First-principles data

Mg solute atom at the [1-10]-axis Σ11 symmetric tilt CSL boundary on the (332) plane of fcc Al, solute on the Al site 1.7 Å away from the interface plane, boundary area of 1.12 nm² per solute atom
functional: r²SCAN
remark: this method missed its lab check
impurity segregation energy with respect to the substitutional position in bulk Al (negative = attractive): -0.01 eV